DFT results

Task: estimate the r2SCAN+rVV10+SOC result for a W7Ag(010) slab (Cmmm) (11.1 Å thick film).
Answer: work function 4.89 eV

Task: estimate the HSE06 hybrid DFT result for CsRbNa4AsP (C2).
Answer: cell volume per atom 32.0 A^3/atom

Q: What does DFT-LDA give for v_N[0] in Nb2CN (Cmc21) (vs. pure elements, 32 atoms/cell) (remark: doubtful: it includes the strain energy of another functional's geometry)?
A: The formation energy E_f is 4.66 eV.

Q: What does N12 give for Ga_Cd (site 3 of 3) in CuCd6InO8 (P-42m) (sublattice concentration 1/12) (remark: doubtful: it includes the strain energy of another functional's geometry)?
A: The substitutional energy is -2.50 eV.

Q: What does r2SCAN meta-GGA give for v_K[0] (6-fold site) in K2N2O5 (P1) (cell size N_atoms = 54)?
A: The net magnetic moment of the simulation cell (spin only) is 1 μ_B and the maximum spin magnetic moment on a single atom is 0.100 μ_B.

Task: estimate the DFT (PBEsol) result for O_N (next to 1 Ge and 3 Si) in SnGe2Si3N8 (R-3m) (sublattice concentration 1/16) (remark: doubtful: the moment doesn't fit the electron count, so bands are partly filled on this k-mesh).
Answer: net magnetic moment of the simulation cell (spin only) 0.536 μ_B and maximum spin magnetic moment on a single atom 0.092 μ_B

Q: What does HSE06 hybrid DFT give for Lu_Sn in kesterite Cu2ZnSnSe4 (I-4) (sublattice concentration 1/4)?
A: The substitutional energy is -2.16 eV.

Task: estimate the HSE06 hybrid DFT result for a brannerite UTi2O6(110) slab (3.4 Å thick film).
Answer: CBM depth below vacuum 3.26 eV

Task: estimate the HSE06 hybrid DFT result for SnGe2Si2 (P1).
Answer: calculated VBM–CBM gap 0.82 eV

Task: estimate the r2SCAN meta-GGA result for a Rh2CuAl(110) slab (Fm-3m) (6.3 Å thick film).
Answer: mean NN distance 2.508 Å, distance between the top and bottom atomic planes of the slab 4.391 Å and minimum nearest-neighbour distance 2.473 Å

Task: estimate the DFT (PBEsol) result for TiVO4 (Pmc21).
Answer: cell volume per atom 15.9 A^3/atom

Task: estimate the PET-MAD-S 1.6 (machine-learned potential) result for the (010) surface of Ba2GaSnAs (P21/m) (9.2 Å film).
Answer: surface energy σ 0.72 J/m²

Q: What does DFT (PBEsol) give for an In3AlO6(11-20) slab (P-6m2) (6.8 Å thick film)?
A: The E_vac − E_VBM is 6.07 eV.

Task: estimate the DFT (PBEsol) result for a slab cut parallel to the (110) plane of TiW2Mn (with a thickness of about 9 Å).
Answer: unit-cell parameter a 4.320 Å, b lattice parameter 6.109 Å, mean NN distance 2.565 Å and thickness d from the bottommost to the topmost atom 6.597 Å

Q: What does DFT (PBEsol) give for the (010) surface of GdSi (Pnma) (7.7 Å film)?
A: The electronic density of states near the Fermi level (within about 0.2 eV) is 0.963 states/eV per atom, the spin polarization near the Fermi level is -35.62 % and the maximum spin magnetic moment on a single atom is 7.164 μ_B.

Q: What does r2SCAN meta-GGA give for Ra2BiSb3O12 (C2)?
A: The ΔEf is -1.96 eV/atom.